Crystal & Space group & Case & Functional & Remark & Result \\
\hline
monoclinic HfO2 & P21/c & Y on Hf's site next to interstitial H, charge -1, spin 1/2, about C1 symmetry, nucleus: Hf with 7 O at 2.04 to 2.26 Å, 5.64 Å from the atom with the most spin & DD-PBE0 on HSE06 geometries & this charge is never the stable one & Voronoi spin population of the atom 0.009 electrons \\
C & Fd-3m & Pd on C's site, charge -1, spin 3/2, about Td symmetry, nucleus: C with 4 C at 1.49 to 1.56 Å, 2.58 Å from the atom with the most spin, mean of 12 alike & r²SCAN on HSE06 geometries & - & Voronoi spin population of the atom 0.007 electrons \\
Si₂N₂O (disilicon dinitride oxide) & Cmc2₁ & Co substitutional on Si (Co_Si), charge +1, spin 3, about C1 symmetry, nucleus: Co with 1 O at 1.74 Å and 3 N at 1.80 to 1.91 Å, part of the defect and with the most spin & DFT-HSE06 & - & Voronoi spin population of the atom 3.095 electrons; s-orbital spin population in the atom's PAW sphere -0.004 electrons; p-orbital spin population in the atom's PAW sphere 0.079 electrons; d-projected spin magnetization within the atom's PAW sphere 2.968 electrons \\
4H-carborundum & - & Mg–P complex (Mg_Si–P_C), 4H polytype, charge 0, spin 1/2, on the quasi-cubic site of C and the quasi-cubic site of Si, about Cs symmetry, nucleus: Si with 4 C at 1.85 to 1.89 Å, 1.85 Å from the atom with the most spin, mean of 2 alike & r²SCAN on HSE06 geometries & - & Voronoi spin population of the atom -0.002 electrons \\
monoclinic ZrO2 & P21/c & Rh on Zr's site, charge +2, spin 3/2, about C1 symmetry, nucleus: Zr with 7 O at 2.03 to 2.29 Å, 3.8 Å from the atom with the most spin & r²SCAN on HSE06 geometries & a lower, rearranged state exists & Voronoi spin population of the atom -0.013 electrons \\
zinc-blende Si₀.₅Ge₀.₅ & - & Co interstitial defect (Coᵢ), an ordered alloy, charge +1, spin 1, about Td symmetry, nucleus: Co with 4 Si at 2.45 to 2.46 Å and 6 Ge at 2.80 to 2.81 Å, part of the defect and with the most spin & PBEsol on HSE06 geometries & - & Voronoi spin population of the atom 1.398 electrons \\
zinc-blende gallium(III) arsenide & F-43m & Te–vacancy complex (Te_As–Vac_Ga), charge 0, spin 1, about C3v symmetry, nucleus: Ga with 4 As at 2.44 to 2.47 Å, 2.44 Å from the atom with the most spin, mean of 3 alike & DD-PBE0 on HSE06 geometries & the ground state is unsure; probably depends on the cell's size & Voronoi spin population of the atom 0.009 electrons \\
ordered Hf₀.₅Zr₀.₅O₂ & Pc & Ta–Y complex (Ta_Hf–Y_Zr), polar orthorhombic phase, Hf and Zr in alternate (001) planes, charge -1, spin 1/2, about C1 symmetry, nucleus: Ta with 7 O at 1.95 to 2.29 Å, part of the defect and with the most spin & r²SCAN on HSE06 geometries & - & Voronoi spin population of the atom 0.642 electrons \\
rutile TiO2 & P42/mnm & Tc on Ti's site, charge 0, spin 3/2, about D2h symmetry, nucleus: Ti with 6 O at 1.93 to 2.00 Å, 2.98 Å from the atom with the most spin, mean of 2 alike & DD-PBE0 on HSE06 geometries & - & Voronoi spin population of the atom 0.015 electrons \\
tetragonal SrTiO3 & I4/mcm & Co on Ti's site, charge -1, spin 2, about C1 symmetry, nucleus: Ti with 6 O at 1.84 to 2.04 Å, 3.87 Å from the atom with the most spin, mean of 3 alike & PBEsol on HSE06 geometries & the ground state is unsure; some of the distortion may be the host's own & Voronoi spin population of the atom 0.014 electrons \\
zircon-type hafnium orthosilicate & - & Al–B complex (Al_Si–B_Si), charge -1, spin 1/2, about Cs symmetry, nucleus: Hf with 8 O at 2.07 to 2.31 Å, 2.31 Å from the atom with the most spin & PBEsol on HSE06 geometries & - & Voronoi spin population of the atom -0.007 electrons \\
rutile SnO2 & P42/mnm & Sb on Sn's site next to Zn on Sn's site, charge 0, spin 1/2, about Cs symmetry, nucleus: Sn with 6 O at 2.00 to 2.13 Å, 2.13 Å from the atom with the most spin & PBEsol on HSE06 geometries & - & Voronoi spin population of the atom -0.005 electrons \\
β-Si3N4 & P63/m & Al on Si's site next to Si on N's site, charge +1, spin 1/2, on the N site with 3 Si at a mean 1.73 Å, about C1 symmetry, nucleus: Si with 1 N at 1.92 Å, 2 Si at 2.21 Å and 1 Al at 2.49 Å, part of the defect and with the most spin & PBEsol on HSE06 geometries & this charge is never the stable one & Voronoi spin population of the atom 0.439 electrons \\
monoclinic gallia & - & Sn–Zn complex (Sn_Ga–Zn_Ga), charge +1, spin 1/2, on the Ga site with 4 O at a mean 1.84 Å and the Ga site with 6 O at a mean 2.00 Å, about Cs symmetry, nucleus: Sn with 6 O at 2.01 to 2.10 Å, part of the defect, 3.73 Å from the atom with the most spin & r²SCAN on HSE06 geometries & - & Voronoi spin population of the atom 0.000 electrons \\